Computed values

Q: What does HSE06 give for an O vacancy near the interface of orthorhombic HfO$_{2}$(100) on amorphous SiO$_{2}$ (depth 3.0 Å in o-HfO$_{2}$ (from interface 2), 4-fold Hf-coordinated site) (remark: one site in one model; this method missed its lab check)?
A: The 177Hf isotropic hyperfine interaction at the main spin-bearing atom, charge state +1 is 105.2 MHz.